## SrNiTeO6 (space group P312), +2.4% biaxial strain in the (0001) plane
r²SCAN results
strain normal to the (0001) plane: -2.194 %

## GeC (space group P-6m2), -3% biaxial strain in the (0001) plane
r²SCAN results
strain normal to the (0001) plane: 0.533 %

## GaBNP (space group P3m1), -3.6% biaxial strain in the (0001) plane
GGA-PBEsol results
strain normal to the (0001) plane: 0.865 %

## GePTe3 (space group R-3), -1.5% biaxial strain in the (0001) plane
rVV10 results
strain normal to the (0001) plane: 2.136 %

## SnSi2 (space group P3m1), +1.2% biaxial strain in the (0001) plane
r²SCAN results
strain normal to the (0001) plane: -0.492 %

## InGa3AsSb3 (space group R3m), -3% biaxial strain in the (0001) plane
r²SCAN results
strain normal to the (0001) plane: 1.485 %

## ZnAlAsSe (space group R3m, #160), -1.5% biaxial strain in the (0001) plane
r²SCAN results
strain normal to the (0001) plane: 0.834 %

## CdMgSSe (space group R3m, #160), -1.5% biaxial strain in the (0001) plane
r²SCAN results
strain normal to the (0001) plane: 1.245 %

## ordered MoS₀.₅Te₁.₅ (space group P3̄m1, #164), -3% biaxial strain in the (0001) plane
r2SCAN+rVV10 results
strain normal to the (0001) plane: 1.545 %

## GaAl₅SbAs₅ (space group P3m1, #156), -4.5% biaxial strain in the (0001) plane
HSE results
strain normal to the (0001) plane: 2.111 %

## Ga₄AlP₂As₃ (space group R3m, #160), +3% biaxial strain in the (0001) plane
HSE results
strain normal to the (0001) plane: -1.246 %

## α-B (space group R-3m), +2.4% biaxial strain in the (0001) plane
r²SCAN results
strain normal to the (0001) plane: -0.295 %

## ordered Ga₀.₅Al₀.₅P (space group R3̄m, #166), +1% biaxial strain in the (0001) plane
GGA-PBEsol results
strain normal to the (0001) plane: -0.368 %

## Ta2CN (space group P3m1), -1% biaxial strain in the (0001) plane
r²SCAN results
strain normal to the (0001) plane: 0.921 %

## Mo2CrS2Se4 (space group P3m1), -3% biaxial strain in the (0001) plane
r2SCAN+rVV10 results
remark: not the ground state; doubtful
strain normal to the (0001) plane: 1.472 %

## TlGaSSe (space group P6₃mc, #186), +2.4% biaxial strain in the (0001) plane
rVV10 results
strain normal to the (0001) plane: -1.771 %